When the (111) face of bixbyite In₂O₃ (outermost layer 3 O, subsurface 3 O and 3 O) is calculated with DFT (r2SCAN), the surface energy per unit area is 1.0 J/m2.
We ran r2SCAN+rVV10 on the (100) face of MgN₃H₁₃B₂ (space group P2₁/c) (outermost layer half a plane of H, subsurface half a plane of H, N, half a plane of H and B) and found that its surface energy per unit area is 0.2 J/m2.
We ran DFT (r2SCAN) on the (011̄) face of ZnP₄O₁₁ (space group P1̄) (outermost layer O (out of 3 O), subsurface 2 O (out of 3 O) and O) and found that its surface energy per unit area is 0.7 J/m2.
When the (001) face of AuCu₃Ba₂Sb₄ (space group P4̄m2) (outermost layer half a plane of CuAu, subsurface Sb) is calculated with DFT (r2SCAN), the surface energy per unit area is 0.8 J/m2.